Calculations on LiMnPuO6 (P-31c) with r2SCAN shifted to the HSE06 gap yield a calculated onset–gap separation (E_onset − E_gap) of 0.08 eV, a photon energy at which the direct absorption coefficient reaches 10 μm⁻¹ of 2.82 eV, an absorption coefficient at 589 nm from direct transitions of 0.00 per μm and an ideal solar conversion efficiency of a 0.5 micron thick PV cell without phonon-assisted absorption of 9.7 %. With r2SCAN shifted to the HSE06 gap, we obtain for TlGeBrF6 (P1) a calculated onset–gap separation (E_onset − E_gap) of 0.23 eV, a photon energy at which the direct absorption coefficient reaches 10 μm⁻¹ of 3.32 eV, an absorption coefficient at 589 nm from direct transitions of 0.00 per μm and an ideal solar conversion efficiency of a 0.5 micron thick PV cell without phonon-assisted absorption of 13.2 %.